Calculated properties

## graphite (C) (space group P6₃/mmc, no. 194), two-dimensional (2D) nanosheet, 2L
rVV10 results
mean distance to the nearest neighbour: 1.427 Å
height between the outermost atoms: 3.423 Å
mean spacing of the layers: 3.423 Å

## 4H-ZnS (space group P63mc), (11-20) surface, 5.7 Å film
PET-MAD-S 1.6+D3(BJ) (machine-learned potential) results
surface energy: 0.71 J/m²

## Sn₃ZnO₄ (space group I4mm, no. 107), two-dimensional (2D) nanosheet, 1L nanosheet
PBE0@PBE results
calculated smallest direct gap: 4.242 eV

## (0001)-oriented hcp Fe surface, 9.6 Å thin film
SevenNet-l3i5 (machine-learned potential) results
surface energy: 1.86 J/m²
experiment: Fe (Im-3m): mean surface energy 2 J/m²

## NaLiAsPN4 (space group I-4)
DFT (PBEsol) results
lattice constant a: 4.947 Å
lattice constant c: 7.143 Å
density: 3.645 g/cm³
mean distance to the nearest neighbour: 1.821 Å
shortest distance between two atoms: 1.649 Å

## Nb₂CrFe (space group P4/mmm, no. 123)
DFT (PBEsol) results
density of states within about 0.2 eV of the Fermi level: 0.689 states/eV per atom
mean Fermi velocity: 2.824 10⁵ m/s
spin polarisation near the Fermi level: 15.38 %
largest spin moment on one atom: 0.548 μB

## Al6AsP2Sb3 (space group Pmm2)
DFT (PBEsol) results
longitudinal speed of sound in a polycrystal: 5.504 km/s
transverse speed of sound in a polycrystal: 3.080 km/s
elastic Debye temperature: 349.2 K

## WMo₂Si₆ (space group C222, no. 21)
DFT (r2SCAN) results
lattice constant a: 4.587 Å
lattice constant b: 7.940 Å
lattice constant c: 6.588 Å

## NbSe₂ (space group P6₃/mmc, no. 194), two-dimensional (2D) nanosheet, 3L
DFT (PBE) results
density of states within about 0.2 eV of the Fermi level: 0.639 states/eV per atom

## BaPtZnGa (space group R3m, no. 160), neutral Ga on the Pt site (GaPt), 32-site supercell
DFT (r2SCAN) results
remark: doubtful
density of states within about 0.4 eV of the Fermi level: 0.508 states/eV per atom

## (100)-oriented SnGe₄ surface (space group C2/m, no. 12), H-passivated thin film, t = 18.2 Å
MACE-MPA-0 (machine-learned potential) results
surface energy relative to the bulk and H2 molecules: 0.387 J/m²

## Mn₂NiSi (space group I4̄m2, no. 119)
DFT (PBEsol) results
remark: doubtful
volume: 10.8 Å³ per atom